DFT results

DFT (LDA) gives AsOF (P21/c) (remark: doubtful: it includes the strain energy of another functional's geometry) a relative energy E_rel (reference: P21 structure) of -13.69 meV/atom.